Simulation summary

With r²SCAN+rVV10, we obtain for F2 adsorbed on W(110)-(2×1)-O with 0.5 ML O in threefold hollows (coverage 0.88 per nm², reacted: split into 2 × F (on W), 1 F-F bond opened) an adsorption energy contribution from nonlocal vdW correlation of -0.22 eV. Calculations on Cl2 adsorbed on the clean Ni(111) surface (coverage 1.20 per nm², reacted: split into 2 × Cl (on Ni), 1 Cl-Cl bond opened) with r²SCAN+rVV10 yield an adsorption energy contribution from nonlocal vdW correlation of -0.34 eV. Calculations on SiMe3(NHSiMe3) adsorbed on fluorinated rutile SnO2(110), with 4.7 terminal F and 4.7 bridging F per nm² (coverage 0.78 per nm², intact) with r²SCAN+rVV10 (remark: the gap nearly closes, so it's sensitive to the cell and method) yield an adsorption energy contribution from nonlocal vdW correlation of -0.51 eV.